Computed values

As measured, Fe (fcc, Fm-3m) has a saturation moment per atom of 2.5 μB (film, metastable fcc, epitaxial, high-spin, lattice constant 3.65 A). MS-B86bl predicts that fcc Fe (space group Fm-3m) (-1% uniaxial strain along [110]) has a magnetic moment per atom of 2.66 μ_B/atom.

r²SCAN predicts that CaPbY<sub>4</sub>O<sub>8</sub> (space group No. 216) has a calculated bandgap energy of 3.53 eV.

optB88-vdW predicts that Sn2Te3 (space group R-3m) (+1.5% biaxial strain in the (0001) plane) has an electronic DOS in a window of about ±0.2 eV centered on the Fermi energy of 0.531 states/eV per atom.

N12 gives AlNbF<sub>8</sub> (space group No. 38) (remark: doubtful: it includes the strain energy of another functional's geometry) a formation enthalpy of -3.23 eV atom⁻¹.